DFT results

According to PBEsol, the Ti₂ZrN₃ (101̄0) surface (P3̄m1) (d_slab = 5.3 Å) has a workfunction of 4.11 eV.
According to PBEsol, RuCoAl2 (P4/mmm) has a density of states within about 0.4 eV of the Fermi energy of 0.622 states/eV per atom.
According to AM05, the In₅N₄As (100) surface (Imm2) (d_slab = 3.7 Å) (remark: doubtful: it includes the strain energy of another functional's geometry) has an E_surf of 0.73 J/m^2.
According to PET-MAD-S 1.6 (machine-learned potential), ordered InSb₀.₁₂₅P₀.₁₂₅As₀.₇₅ (Cm) has an enthalpy of formation of -0.35 eV atom⁻¹.
According to PBEsol, the TaAlO₄ (100) surface (C2/m) (d_slab = 11.6 Å) has an E_surf of 1.53 J/m^2.
At the HSE06 level, the (100) surface of Cd4ZnTe5 (Imm2) (9.2 Å film) shows a calculated band gap Eg of 2.21 eV. In the lab, Cd0.8Zn0.2Te (alloy, F-43m) shows an optical gap of 1.57 eV (300 K, transmission cut-on energy, optical transmission).
At the PBE level, MoHfP (P6̄2m) shows a cell length a of 6.923 Å, a lattice parameter c of 3.413 Å, a theoretical density of 10.74 g/cm3, a mean nearest-neighbour distance of 2.575 Å and a minimum nearest-neighbour distance of 2.444 Å.
At the LDA level, the Al₄RuOs (110) surface (C2/m) (d_slab = 5.9 Å) (remark: doubtful: it includes the strain energy of another functional's geometry) shows an E_surf of 2.62 J/m^2.
According to WC, Ni₈CoFe₃ (Pmmm) has a density of states within about 0.4 eV of the Fermi energy of 0.802 states/eV per atom, a near-EF spin polarization of -53.29 % and a maximum atom-resolved spin moment of 2.844 μB.
According to PBE, the Sb₂SeTe₂ (010) surface (C2/m) (d_slab = 6.3 Å) has a valence band maximum below the vacuum level of 4.37 eV.
At the PBE level, WZnO₄ (P2/c) shows an enthalpy of formation of -1.91 eV atom⁻¹. Experimentally, it has a formation enthalpy of -293 kcal/mol, or -2.12 eV/atom (298 K).
According to PBE, an atomically thin sheet of BiSbTe₃ has a cell length a of 4.368 Å, a unit cell dimension b of 7.584 Å and a distance between the outermost atomic planes of 7.530 Å.
At the r2SCAN+SOC level, a neutral S_{W} center in a sheet of W₂MoReS₈ (36-atom supercell, referenced to the pure elements) (remark: doubtful: it includes the strain energy of another functional's geometry) shows a formation energy of 4.40 eV.
At the LDA level, the ordered Ga₀.₅Al₀.₅BN₂ (112̄0) surface (P3m1) (d_slab = 7.2 Å) shows a calculated band gap Eg of 2.17 eV.
At the PBE0 level, Ga2SeS (P3m1) shows a calculated largest gap near EF of 2.659 eV and a calculated electronic gap between occupied and empty levels of 2.659 eV.
At the PBEsol level, a slab model of the (100) surface of Ga₅W₂ (thickness ≈ 14 Å, Si substituted for the outermost Ga) shows a density of states within about 0.2 eV of the Fermi energy of 0.494 states/eV per atom.
At the GLLB-SC level, HfS₃ (P2₁/m) shows a hole eff. mass (directional harmonic avg.) of 0.712 m_e.
According to MACE-MPA-0 (machine-learned potential), NiPtGeSi (Pmn2₁) has a polycrystalline shear modulus in the Voigt-Reuss-Hill approximation of 55.79 GPa and a VRH Young's modulus of 149.0 GPa.
According to PET-OMAD-S (machine-learned potential), Sc4AlGaN6 (Cm) has a polycrystalline shear modulus in the Voigt-Reuss-Hill approximation of 133.7 GPa, a VRH Young's modulus of 331.4 GPa, a highest zone-center phonon frequency of the computed cell of 697.9 cm-1, an excess enthalpy over a mechanical mixture of C2/m Sc₅GaN₆ and C2/m Al₅GaN₆ of 38.01 meV per atom, a Poisson's ratio (Voigt–Reuss–Hill average) of 0.239 and a speed of sound (longitudinal, polycrystalline) of 9.022 km/s.
According to PET-OMAD-S (machine-learned potential), the ullmannite-type PdSbS (001) surface (d_slab = 12.5 Å) has an E_surf of 0.52 J/m^2.
According to PBE+D3, the ordered Ga₀.₅Al₀.₅Bi (112̄0) surface (P3m1) (d_slab = 11.2 Å) (remark: doubtful: it includes the strain energy of another functional's geometry) has an E_surf of 0.46 J/m^2.
According to PBEsol, a Pb_{Na} center in FeNaO₂ (C2/m) (sublattice concentration 1/8) (remark: doubtful) has a net spin magnetisation per cell of 0.376 μB and a maximum atom-resolved spin moment of 3.726 μB.
According to PBE+D3(BJ), an atomically thin sheet of Sb₂Se₃ (Pnma) (2L) has a hole eff. mass (directional harmonic avg.) of 0.794 m_e.
According to PBEsol, the Ga₂Pd₂Ce (100) surface (P4/nmm) (d_slab = 8.4 Å) has a mean nearest-neighbour distance of 2.598 Å, a film thickness (nucleus to nucleus) of 6.647 Å and a minimum nearest-neighbour distance of 2.437 Å.
According to PET-OMAD-S+D3(BJ) (machine-learned potential), an atomically thin sheet of Hg₂GeO₄ (Fddd) (number of layers: 1) (remark: doubtful: it relaxed to a cell whose proportions differ from the given one's by over 8%) has a cleavage energy Ecl of 1.13 J/m^2.
At the LDA (VWN) level, the MoB₄ (110) surface (Immm) (d_slab = 10.1 Å) shows a calculated band gap Eg of 0.00 eV.
According to PBE, the (100) surface of Al2SeS (Pmn21) (5.6 Å film) has a valence band maximum below the vacuum level of 5.01 eV.
At the PBE level, a neutral V_{Ga} center (next to 1 Ga and 3 Se) in ordered In₀.₂₅Ga₀.₇₅Te₀.₂₅Se₀.₇₅ (P3m1) (-0.75% biaxial epitaxial strain on (0001) (ordered-phase indexing), 32-atom simulation cell) shows a calculated electronic gap between occupied and empty levels of 0.000 eV.
At the LDA level, the CrMo₃N₄ (101̄0) surface (P3̄m1) (d_slab = 9.8 Å) (remark: doubtful: it includes the strain energy of another functional's geometry) shows an E_surf of 2.52 J/m^2.
According to PBE, a slab model of the (110) surface of GaPt (film thickness ~10 Å) has a density of states within about 0.2 eV of the Fermi energy of 0.368 states/eV per atom.
At the r2SCAN level, ordered PbS₀.₆Se₀.₄ (C2/m) shows a calculated largest gap near EF of 0.682 eV and a calculated electronic gap between occupied and empty levels of 0.682 eV.
According to PBEsol+D3, a neutral V_{Cl} center in BiTeCl (P6₃mc) (+1.6% biaxial epitaxial strain on (0001) (ordered-phase indexing), 24-atom simulation cell) (remark: doubtful) has a net spin magnetisation per cell of 0.004 μB and a maximum atom-resolved spin moment of 0.001 μB.